Calculated properties

Crystal, Space group, Case, Method, Remark, Result, lab value
ZrHfCO(11-20) surface, R3m, 9.7 Å film, DFT-PBEsol, -, surface formation energy 2.79 J/m², -
platinum palladium silicide PtPdSi2, Pmn2_1, "(1 0 0) surface plane, 7.1 Å film", vdW-DF-cx, -, density of states within about 0.4 eV of the Fermi energy 0.406 states/eV per atom, -
ilmenite-type zinc metasilicate, -, -, SCAN, doubtful: it includes the strain energy of another functional's geometry, E_form -2.43 eV per atom, ZnSiO3 (phase not stated): formation enthalpy = -1260 kJ/mol (298 K)
NiFe, -, "(101) film, about 10 Å thick, with Pt for the outermost Fe", DFT-PBEsol, -, vacuum work function 5.39 eV, -
InGa2N3, Cmc21, "(100) surface, 9.9 Å film", DFT-PBEsol, -, valence band maximum below the vacuum level 6.12 eV, -
TiSTe, -, "sheet, under +1% of biaxial strain in its plane", DFT-r2SCAN, doubtful, vacuum work function 5.04 eV, -
ZnSnSeTe(11-20) surface, R3m, 10.2 Å film, DFT-PBEsol, -, E_vac − E_CBM 3.81 eV, -
Ga-Al compound GaAl, R-3m, "(10-10) surface plane, 10.0 Å film", DFT-PBE, doubtful, density of states within about 0.2 eV of the Fermi energy 0.393 states/eV per atom, -
TaAsP, Cm, -, DFT-PBE, -, E_form -0.59 eV per atom, -
tin silicide Sn3Si4, Cm, "neutral v_Si (site 8 of 8), 42-atom cell", revPBE, -, density of states within about 0.4 eV of the Fermi energy 0.180 states/eV per atom, -
Al3As2Sb, Imm2, -, DFT-PBE, -, cell volume per atom 25.6 Å3/atom, -
WMoS4, -, sheet, optB88-vdW, doubtful: it includes the strain energy of another functional's geometry, E_form -0.78 eV per atom, -